DFT (PBE) run on HfVCoAl [F-43m] finished: crystallographic density D_x = 8.68 g/cm3, energy above the lowest-energy combination of other phases = 147 meV per atom, crystal binding energy relative to isolated atoms = 5.33 eV per atom